[GGA-PBEsol] CeIrIn5 (space group P4/mmm), Ga dopant on an In site (12-fold site), 1/20 substitution: ΔE_sub = 0.05 eV
[SevenNet-0 (machine-learned potential)] InBiO4 (space group P2/c), N substituting for O (next to 2 Bi and 1 In), 1 in 16: ΔE_sub = 4.12 eV
[SevenNet-l3i5 (machine-learned potential)] orthorhombic Ba2SiO4 (space group Pnma), In substituting for Si, 1 in 4: ΔE_sub = 7.79 eV
[DFT-LDA] gray Se, substitutional Bi, 1/27 substitution (remark: doubtful): ΔE_sub = -0.04 eV
[r²SCAN] ordered CaGe0.5Si0.5N2 (space group I-4), B dopant on a Si site, 1/4 substitution: ΔE_sub = 3.77 eV
[r²SCAN] RbLi2BiCl6 (space group R-3), Si substituting for Bi, 1 in 4: ΔE_sub = 1.56 eV
[GGA-PBEsol] BaRuIn3 (space group R-3m), Ag dopant on a Ru site, 1/7 substitution: ΔE_sub = 0.88 eV
[HSE] ordered KTe0.5S1.5 (space group P2_1/c), Se dopant on a Te site, 1/4 substitution (remark: doubtful: it includes the strain energy of another functional's geometry): ΔE_sub = 0.59 eV
[optB88-vdW] ordered Sn0.375Si0.625 (space group I-42m), Bi dopant on a Sn site (site 2 of 2), 1/15 substitution (remark: doubtful: it includes the strain energy of another functional's geometry): ΔE_sub = 1.00 eV
[HSE] RhPd7 (space group Fm-3m), Pt dopant on a Rh site, 1/4 substitution: ΔE_sub = -0.52 eV
[BEEF-vdW] SnHg3Se4 (space group I-42m), In dopant on a Sn site, 1/4 substitution: ΔE_sub = -0.45 eV
[PET-OMAD-S (machine-learned potential)] Ba3Zn3Ga (space group P-1), K substituting for Ba (7-fold site), 1 in 12: ΔE_sub = 0.64 eV